Calculated properties

tetragonal NbRh<sub>2</sub>Al (P4/mmm) / r2SCAN+rVV10 / density of states N(E) averaged over approximately E<sub>F</sub> ± 0.2 eV: 0.507 states/eV per atom / Fermi velocity averaged over the Fermi surface: 6.079 10⁵ m/s